Simulation summary

HSE06 gives the (11-20) surface of CsScGeBr6 (P312) (10.5 Å film) an electron affinity of 2.93 eV.
revTPSS gives BaCa3Pd2O6 (No. 5) (remark: doubtful) a mean electron effective mass of 0.80 m_e.
r²SCAN-L predicts that a Sn_Ga center in GaAl3As2Sb2 (No. 115) (1 in 4) (remark: doubtful: it includes the strain energy of another functional's geometry) has a substitution energy of 1.43 eV.
HSE06 gives Zr2BiO2 (No. 139) a density of states within about 0.2 eV of the Fermi level of 0.221 states/eV per atom.
HSE06 predicts that an O_F center (2-fold site) in YCoF5 (No. 15) (1 in 20) has a substitution energy of 3.01 eV.
PBEsol gives La3RhAl3Ge2 (No. 189) a volume of 21.8 Å³/atom.
LDA+U predicts that a neutral Va_F center (site 2 of 3) in a sheet of MgV2O2F8 (26-atom cell) (remark: doubtful) has an ionization energy of 7.03 eV.
PBEsol predicts that the (11-20) face of Au3Sb2 (No. 166) (5.9 Å film) has a density of states within about 0.2 eV of the Fermi level of 0.487 states/eV per atom.
r2SCAN predicts that a Ni_Rh center (next to 4 Rh, 8 Ti and 2 V) in Ti6VRh5 (No. 12) (1 in 15) has a density of states within about 0.4 eV of the Fermi level of 0.842 states/eV per atom.
r²SCAN+D3(BJ) gives ScZn2 (No. 189) a density of states within about 0.4 eV of the Fermi level of 0.470 states/eV per atom.
HSE06 gives the (11-20) face of TiNb3C2As2 (No. 156) (4.9 Å film) (remark: doubtful: it includes the strain energy of another functional's geometry) a surface energy of 2.39 J/m2.
MACE-MPA-0 (machine-learned potential) predicts that a neutral v_C center in LiBC2O4F2 (No. 63) (40-atom cell, from the pure elements) has a formation energy of 2.75 eV.